{"formula": "cubic lead diselenide", "sg": "Pa-3", "case": "biaxial ε∥ = +1.2%, (111) plane", "xc": "TASK", "calculated band-gap energy [eV]": 1.14}